{"formula": "bare hexagonal La2O3(0001)", "case": "etch step *LaF + HF(g) → *LaF-F + H (on 1 O) (HF splitting its H-F bond; once the site has reacted with 1 HF), 1.20 nm² cell", "xc": "RPBE//r²SCAN+rVV10", "remark": "not checked against measurements", "reaction energy (from the separated reactants to the product) [eV]": -1.12, "energy of the same dissociation (from the separated reactants to its lowest product found, which may be bonded otherwise than in the equation) [eV]": -1.60}
{"formula": "hydroxylated bixbyite Y2O3(111), with 3.1 bridging OH per nm²", "case": "reaction OH* + CF3COOH → O2CCF3* + H2O (surface group's replacement), 1.94 nm² cell", "xc": "RPBE//r²SCAN+rVV10", "remark": "not checked against measurements", "reaction energy (from the separated reactants to the separated products) [eV]": -0.47}
{"formula": "bare α-quartz SiO2(0001), closed by siloxane bridges", "case": "reaction H2 → H* + H* (dissociative adsorption), 1.44 nm² cell", "xc": "RPBE//r²SCAN+rVV10", "remark": "not checked against measurements; another bond may react more easily; may be largely strain", "reaction energy (from the separated reactants to the product) [eV]": 2.61}
{"formula": "reaction CH3OH* → CH3* + OH* on Mo(321) precovered with 1.8 acac per nm²", "case": "1.67 nm² cell, acac: acetylacetonate", "xc": "r²SCAN+rVV10//rev-vdW-DF2", "remark": "not checked against measurements; the layer has a lower arrangement that the search missed", "reaction energy (each species adsorbed separately) [eV]": -2.48}
{"formula": "reaction Co(Cp)* + H* → Co* + CpH* on Co/Si-terminated CoSi2(110)", "xc": "optB88-vdW//rev-vdW-DF2", "remark": "this method puts whole depositions too far uphill", "reaction energy (each species adsorbed separately) [eV]": -0.74}
{"formula": "the reaction HCO* → CO* + H* on Al-terminated Ni2Al3(10-11)", "xc": "optB88-vdW//rev-vdW-DF2", "remark": "not checked against measurements", "reaction energy (each species adsorbed separately) [eV]": 1.00}
{"formula": "elementary step *CH2N → *HCN + *H over Sc/Si-terminated ScSi(010) (lattice parameters ordered c < a < b)", "xc": "optB88-vdW//rev-vdW-DF2", "remark": "not checked against measurements", "reaction energy (each species adsorbed separately) [eV]": 0.11}
{"formula": "reaction HI* → H* + I* on Si-terminated PtSi(011) (axes b < a < c) precovered with 6.3 I per nm²", "case": "surface cell area 1.58 nm²", "xc": "RPBE//rev-vdW-DF2", "remark": "not checked against measurements; the surface itself rearranges", "reaction energy (each species adsorbed separately) [eV]": 0.83}
{"formula": "NH3* + F* → NH2* + HF* on NiSi(010) (axes b < a < c) with mixed Ni/Si termination", "xc": "rev-vdW-DF2", "remark": "not checked against measurements", "reaction energy (each species adsorbed separately) [eV]": 1.51}
{"formula": "GeS2 (amorphous)", "case": "reaction S-S + NH3 → S-NH2 + H-S of one molecule with one S-S bond, at a representative 2.06 Å bond whose attacked S binds 1 S and 1 Ge and whose leaving S binds 1 S and 1 Ge at 94° to the bond", "xc": "rev-vdW-DF2 on r²SCAN+rVV10 geometries", "remark": "the same calculation in r2SCAN+rVV10 missed its lab check on reaction energies; a learned potential made the glass; includes a lasting rearrangement of the glass", "reaction energy (from the free gas and the empty glass, negative if favourable) [eV]": 0.58}
{"formula": "loss of one H atom from adsorbed CCCH2CHC(O)O to the Ir(100) surface, leaving CCCH2CC(O)O* and H*", "xc": "RPBE//rev-vdW-DF2", "remark": "not checked against measurements", "reaction energy (each species adsorbed separately) [eV]": -0.35}
{"formula": "reaction Ru(Me-amd)2(CO)2* → Ru(Me-amd)(CO)2* + Me-amd* on Ru/Si-terminated CsCl-type RuSi(110)", "case": "Me-amd: N,N'-dimethylacetamidinate", "xc": "rev-vdW-DF2", "remark": "this method puts whole depositions too far uphill", "reaction energy (each species adsorbed separately) [eV]": -2.64}
{"formula": "(2×1) Ge(100) with H on every dimer atom, one each", "case": "etch step Br(g) → Br (on its neighbour Ge), with none of the surface's bonds parted (the first reaction of Br• near the Ge-Ge back bond of (*Ge)GeBr3; once the site has reacted with 2 HBr), 1.28 nm² surface cell", "xc": "RPBE//r²SCAN+rVV10", "remark": "not checked against measurements; its electronic state is in doubt; without the halogen atom's spin-orbit coupling", "reaction energy (from the separated reactants to the product) [eV]": -0.38}
{"formula": "the reaction Si3H8* → SiH3SiH2SiH2* + H* on Co/Si-terminated CoSi(100) precovered with 3.4 CO per nm²", "case": "1.17 nm² cell", "xc": "rev-vdW-DF2", "remark": "not checked against measurements; it may split as it lands; an adsorbate has partly split", "reaction energy (each species adsorbed separately) [eV]": -0.71}
{"formula": "β-Si3N4(0001) surface with 6.0 NH2/nm² and 6.0 NH/nm²", "case": "reaction N-Zr(NH2)2(NMe2)* + NH3 → N-Zr(NH2)3* + HNMe2 (co-reactant's ligand exchange; following N-H* + Zr(NMe2)4 → N-Zr(NMe2)3* + HNMe2 and then N-Zr(NMe2)3* + NH3 → N-Zr(NH2)(NMe2)2* + HNMe2 and then N-Zr(NH2)(NMe2)2* + NH3 → N-Zr(NH2)2(NMe2)* + HNMe2; the grafted Zr is bonded to one N, one NH and one NH2 of the surface), 1.50 nm² supercell", "xc": "HSE06-D3(BJ)//r²SCAN+rVV10 with a ωB97M-V cluster correction", "remark": "not checked against measurements", "reaction energy (from the separated reactants to the separated products) [eV]": 0.20, "reaction energy (from the separated reactants to the adsorbed products, before desorption) [eV]": -0.31, "desorption energy of the gaseous product [eV]": 0.51}
{"formula": "reaction Ti(N(CH3)2)2Cl2* → Ti(CH3NCH2)(N(CH3)2)Cl2* + H* on Si/Ti-terminated C54-TiSi2(131) (axes a < b < c)", "xc": "rev-vdW-DF2", "remark": "this method puts whole depositions too far uphill", "reaction energy (each species adsorbed separately) [eV]": -0.11}
{"formula": "reaction HCl* + O* → OH* + Cl* on Ru(0001) precovered with 9.8 O per nm²", "case": "surface cell area 1.02 nm²", "xc": "r²SCAN+rVV10//rev-vdW-DF2", "remark": "not checked against measurements", "reaction energy (each species adsorbed separately) [eV]": -0.88}
{"formula": "the reaction Ru(Me-amd)2(CO)2* → Ru(Me-amd)2(CO)* + CO* on Al/Ru-terminated RuAl(110)", "case": "Me-amd: N,N'-dimethylacetamidinate", "xc": "RPBE//rev-vdW-DF2", "remark": "this method puts whole depositions too far uphill", "reaction energy (each species adsorbed separately) [eV]": -0.82}
{"formula": "bare Co(0001) facet", "case": "reaction InMe3 → InMe2* + Me* (dissociative adsorption), 0.84 nm² surface cell", "xc": "r²SCAN+rVV10", "remark": "not checked against measurements", "reaction energy (from the separated reactants to the product) [eV]": -2.52, "reaction energy (from the separated reactants to the product, at the best site found) [eV]": -2.60}
{"formula": "Ta(110) with 0.8 Cl per nm² on its terrace", "case": "etch step *TaCl + *Cl → TaCl2(g) (the Ta is an adatom, and takes Cl from the terrace), 1.23 nm² cell", "xc": "rev-vdW-DF2//r²SCAN+rVV10", "remark": "not checked against measurements; its electronic state is in doubt; the open-shell product is less sure", "reaction energy (to the separated products) [eV]": 5.79}
{"formula": "reaction Ti(NH2)Cp2* → TiCp2(NH)* + H* on N/Ti-terminated TiN(100)", "xc": "rev-vdW-DF2", "remark": "this method puts whole depositions too far uphill", "reaction energy (each species adsorbed separately) [eV]": 0.40}
{"formula": "reaction Al(CH3CH(CH2)CH3)2(acac)* → Al(CH3CH(CH2)CH3)2* + acac* on Al-terminated NiAl(100)", "case": "acac: acetylacetonate", "xc": "rev-vdW-DF2", "remark": "this method puts whole depositions too far uphill", "reaction energy (each species adsorbed separately) [eV]": 0.18}
{"formula": "CuCl(110)", "case": "ligand transfer Cl* + Zn(CH3)2 → CH3* + ZnCl(CH3), which hands CH3 to a top Cu atom (originally bonded to 3 Cl), 1.60 nm² cell", "xc": "r²SCAN+rVV10", "remark": "not checked against measurements; the product has a lower form; the whole slab distorted, so it may not be the real surface", "reaction energy (from the separated reactants to the separated products) [eV]": 0.86, "desorption energy of the gaseous product [eV]": 1.39}
{"formula": "C2H5* → CH3* + CH2* on Rh(100)", "xc": "RPBE//rev-vdW-DF2", "remark": "not checked against measurements", "reaction energy (each species adsorbed separately) [eV]": 0.20}